First-principles data

DFT-LDA predicts that ordered Sn0.25Si0.75 in P3m1, no. 156 (on the lattice of GeSi3) has a density of states within about 0.2 eV of the Fermi level of 0.091 states/eV per atom, a shear modulus (Hill average) of 44.50 GPa, a Young's modulus (Hill average) of 119.3 GPa, an elastic constant C11 of 185.3 GPa, an elastic constant C12 of 107.6 GPa and an elastic constant C13 of 72.36 GPa. r2SCAN+D3(BJ) predicts that alpha-SnO in P4/nmm (+2% biaxial strain in the (001) plane, other dimensions held) has a mean distance to the nearest neighbour of 2.242 Å, a shortest distance from O to its first shell of neighbours of 2.242 Å and a longest distance from O to its first shell of neighbours of 2.242 Å. PBE0@PBE predicts that ordered W0.5Mo0.5O3 in P2_1, no. 4 (+3% uniaxial strain along [010]) has a calculated smallest direct gap of 3.544 eV. BLYP gives SnHfO4 in P-4m2, no. 115 a calculated smallest direct gap of 1.342 eV. DFT-LDA gives Co6TaTi in P4/mmm, no. 123 (+4.5% biaxial strain in the (100) plane, other dimensions held) a density of states within about 0.2 eV of the Fermi level of 1.280 states/eV per atom, a spin polarisation near the Fermi level of -65.43 % and a largest spin moment on one atom of 0.993 μB. DFT (PBEsol) gives ordered Ge0.25Si0.75O2 in P3, no. 143 a volume of 16 Å³ per atom. MACE-MPA-0 (machine-learned potential) gives Mo2W2Nb in Fmm2, no. 42 (+1.5% biaxial strain in the (001) plane) an energy relative to the unstrained cell of 10.04 meV/atom and a mean in-plane stress, positive in tension of 6.362 GPa. DFT (PBE) predicts that FeAgO2 in Cmcm, no. 63 has a longest distance from O to its first shell of neighbours of 2.103 Å.